According to r2SCAN, an In atom (bonded to 5 O; 3.86 Å from the defect) at an O vacancy holding two H (charge +2; as one H on metal and a hydroxyl; the missing O was bonded to 3 In; nearest metals In at 2.0 Å, In at 2.3 Å, In at 2.7 Å, Zn at 2.8 Å and In at 3.5 Å) in amorphous oxide of In and Zn in the atomic ratio 5:1 (remark: such values missed their lab check, which had only other elements; a learned potential made the glass) has a C_Q(¹¹⁵In) of 127 MHz and an EFG asymmetry parameter η of 0.71. At the HSE06 on r²SCAN geometries level, an In atom (bonded to 6 O; 3.64 Å from the defect) at an O vacancy with one H 3.9 Å away (charge -1; as H on metal; the missing O was bonded to 1 In, 2 Ga and 1 Zn; the metals nearest to the vacant site are Zn at 1.5 Å, Ga at 1.8 Å, Ga at 2.1 Å, Zn at 2.6 Å and In at 3.6 Å) in amorphous In-Ga-Zn oxide (In:Ga:Zn = 2:3:1) (remark: such values missed their lab check, which had only other elements; a learned potential made the glass; metals trap two of the electrons, and in HSE06 such forms are almost never as stable as charge +1) shows a C_Q(¹¹⁵In) of -172 MHz. According to r²SCAN with semicore states, an In atom (bonded to 5 O at 2.09 to 2.22 Å) (the lower in coupling of 2 such) in amorphous oxide of In and Ga in the atomic ratio 3:1 (quenched structure 6, no defects) (remark: such values missed their lab check, which had only other elements; a learned potential made the glass) has a C_Q(¹¹⁵In) of 166 MHz. At the LAK on r²SCAN geometries level, an In atom (bonded to 6 O at 2.11 to 2.35 Å) in amorphous In-Ga-Zn-O (In:Ga:Zn = 3:1:1) (quenched structure 7, no defects) (remark: such values missed their lab check, which had only other elements; a learned potential made the glass) shows a C_Q(¹¹⁵In) of -133 MHz. According to r2SCAN, an In atom (bonded to 6 O; 3.81 Å from the defect) at an O vacancy (charge 0; the missing O was bonded to 2 In and 1 Ga; nearest metals In at 1.7 Å, In at 1.9 Å, Ga at 2.6 Å, Ga at 3.1 Å and Ga at 3.4 Å) in amorphous In-Ga-Zn-O (In:Ga:Zn = 3:2:1) (remark: such values missed their lab check, which had only other elements; a learned potential made the glass) has a C_Q(¹¹⁵In) of -161 MHz and an EFG asymmetry parameter η of 0.30. At the LAK on r²SCAN geometries level, an In atom (bonded to 6 O; 3.99 Å from the defect) at an O vacancy (charge +2; the missing O was bonded to 3 In; nearest metals In at 2.2 Å, In at 2.3 Å, In at 2.5 Å, In at 3.4 Å and In at 3.4 Å) in amorphous oxide of In and Ga in the atomic ratio 2:1 (remark: such values missed their lab check, which had only other elements; a learned potential made the glass) shows a C_Q(¹¹⁵In) of -197 MHz. At the LAK on r²SCAN geometries level, an In atom (bonded to 6 O at 2.06 to 2.33 Å) in am-In2O3 (quenched structure 5, no defects) (remark: such values missed their lab check, which had only other elements; a learned potential made the glass) shows a C_Q(¹¹⁵In) of -183 MHz.